compound; symmetry; case; functional; mean atomic volume [Å³ per atom]
ScSnTe; P4/nmm, tetragonal; at 1 GPa; LDA; 23.3